compound & system & functional & remark & result \\
\hline
Si$_{3}$H$_{8}$(ad) → SiH$_{3}$SiHSiH$_{3}$(ad) + H(ad) on Ni/Si-terminated NiSi(111) precovered with CH$_{2}$CHCH$_{2}$ at 1.7 × 10¹⁴ cm⁻² & cell cross-section 1.16 nm^2 & r²SCAN+rVV10//rev-vdW-DF2 & the same calculation in rev-vdW-DF2 missed its lab check on clean surfaces' barriers; getting through the layer probably has a higher barrier; the top lies below the separated reactants or products & energy barrier for the surface reaction from the adsorbed initial state -0.05 eV; activation energy of the reverse reaction from the separately adsorbed products 1.46 eV; E$_{a}$,app (from the gas-phase reactant) -0.66 eV \\
reaction tmeda* → CH3N(CH3)CH2CHN(CH3)CH3* + H* on Al-terminated NiAl(100) & tmeda: tetramethylethylenediamine & rev-vdW-DF2 & this method missed its lab check & energy barrier for the surface reaction from the adsorbed initial state 1.23 eV; E$_{a}$,app (from the gas-phase reactant) -0.51 eV \\
reaction Rh(EtCp)(CO)2* → Rh(EtCp)(CO)* + CO* on Rh(111) precovered with 5.7 NH per nm² & cell cross-section 1.57 nm^2 & RPBE//rev-vdW-DF2 & - & energy barrier for the surface reaction from the adsorbed initial state 0.20 eV; E$_{a}$,app (from the gas-phase reactant) 0.04 eV; coverage-induced shift of the transition-state energy from its clean-surface value, both relative to the gas phase 1.29 eV \\
reaction Ni(acac)2* → Ni(CH3C(O)CHC(CH2)O)(acac)* + H* on Al-terminated Ni2Al3(10-11) & acac: acetylacetonate & rev-vdW-DF2 & this method missed its lab check & energy barrier for the surface reaction from the adsorbed initial state 0.86 eV; E$_{a}$,app (from the gas-phase reactant) -4.64 eV \\
reaction Ru(chd)(CO)$_{3}$* → Ru(cyclo[CH$_{2}$CHCHCHCHCH])(CO)$_{3}$* + H* on Ru(0001) precovered with 3.8 CO per nm² & 1.59 nm² cell, chd: 1,3-cyclohexadiene & r²SCAN+rVV10//rev-vdW-DF2 & the same calculation in rev-vdW-DF2 missed its lab check on clean surfaces' barriers & energy barrier for the surface reaction from the adsorbed initial state 1.16 eV; E$_{a}$,app (from the gas-phase reactant) -3.27 eV \\
BH$_{3}$* → BH$_{2}$* + H* on Ir(211) already carrying 14.6 × 10¹⁴ F adatoms/cm² & cell cross-section 1.09 nm^2 & optB88-vdW//rev-vdW-DF2 & the same calculation in rev-vdW-DF2 missed its lab check on clean surfaces' barriers; the layer rearranges into a higher form than its reference, and a lower one may exist; the layer has a lower arrangement that the search missed; the barrier may be far too high, as the path may not begin at the reactant's lowest pose; the saddle has no imaginary mode on a rigid slab; the saddle is mainly another motion than the bond's breaking & energy barrier for the surface reaction from the adsorbed initial state 0.26 eV \\
elementary step C$_{2}$H$_{4}$* → CH$_{2}$CH* + H* on the Al/Cu-terminated η2-CuAl(001) surface, with cell axes ordered b < c < a & - & rev-vdW-DF2 & this method missed its lab check & energy barrier for the surface reaction from the adsorbed initial state 1.34 eV; E$_{a}$,app (from the gas-phase reactant) -0.04 eV \\
the reaction Cu(vtms)* → Cu* + vtms* on Al/Cu-terminated θ-CuAl2(101) & vtms: vinyltrimethylsilane, SiC5H12 & rev-vdW-DF2 & this method missed its lab check; the saddle has no imaginary mode on a rigid slab & energy barrier for the surface reaction from the adsorbed initial state 0.39 eV \\
reaction SiH3N(CH3)2* → N(CH3)2* + SiH3* on Si-terminated tetragonal MoSi2(112) precovered with 3.6 (Cp) per nm² & cell cross-section 1.65 nm^2 & optB88-vdW//rev-vdW-DF2 & the same calculation in rev-vdW-DF2 missed its lab check on clean surfaces' barriers; the layer rearranges into a higher form than its reference, and a lower one may exist; the search may have missed a lower arrangement of the layer & energy barrier for the surface reaction from the adsorbed initial state 1.54 eV; E$_{a}$,app (from the gas-phase reactant) 1.00 eV \\
SiH$_{3}$Cl* dissociation to SiH$_{3}$* + Cl* on the (111) face of Si-terminated CoSi$_{2}$ carrying 3.4 acetylacetonate per nm² & 1.49 nm² cell, acac: acetylacetonate & rev-vdW-DF2 & this method missed its lab check on clean surfaces' barriers; the layer has a lower arrangement that the search missed; the surface itself rearranges; the layer rearranges into a higher form than its reference, and a lower one may exist; only an estimate, as no saddle converged & energy barrier for the surface reaction from the adsorbed initial state 0.64 eV; E$_{a}$,app (from the gas-phase reactant) 0.41 eV \\
reaction SiH$_{3}$N(CH$_{3}$)$_{2}$* → SiH$_{2}$N(CH$_{3}$)$_{2}$* + H* on Ru/Si-terminated CsCl-type RuSi(110) with 6.2 CO per nm² preadsorbed & cell cross-section 0.97 nm^2 & RPBE//rev-vdW-DF2 & the surface itself rearranges; an adsorbed state may be short-lived; the reactant is unbound in this method, so this means little & energy barrier for the surface reaction from the adsorbed initial state 0.61 eV \\
CHC(O)O(a) → CO$_{2}$(a) + CH(a) on the platinum (111) surface & - & optB88-vdW//rev-vdW-DF2 & the same calculation in rev-vdW-DF2 missed its lab check & energy barrier for the surface reaction from the adsorbed initial state 0.73 eV \\